Within DFT-PBEsol, Sb at the Σ11 symmetric tilt grain boundary of bcc Mo with boundary plane (332) and tilt axis [11̄0] (solute coverage of one atom per 0.93 nm²) (remark: the same calculation in r2SCAN missed its lab check) is found to have a lowest segregation energy, referenced to a substitutional site in bulk Mo (negative values favour segregation) of -0.83 eV.